## amorphous InGaZnO4, O atom (neighbours Ga at 1.92 Å (which has 5 O), Zn at 1.98 Å (5 O), Zn at 2.02 Å (4 O), In at 2.24 Å (6 O)), defect-free, quenched sample 7, rearranged to a lower form, 1 eV broadening, energy scale calibrated to ZnO's measured peak
LAK with a full core hole on r2SCAN geometries results
remark: such values missed their lab check; a learned potential made the glass
photon energy at which the O K-edge absorption cross section first reaches 0.25 Mb: 532.08 eV
center of gravity of the O K-edge absorption from 528 to 548 eV: 538.76 eV
O K-edge NEXAFS peak position (1st of 3): 534.7 eV
hν at the 2nd of 3 O K-edge absorption maxima: 538.5 eV
O K-edge absorption peak energy (3rd of 3 peaks): 541.5 eV